Computed values

With LDA, we obtain for SrMgP2O7 in C2 (remark: doubtful: it includes the strain energy of another functional's geometry) an energy of mixing from Sr2P2O7 and Mg2P2O7 in the C2/m structure of 7.839 meV/atom.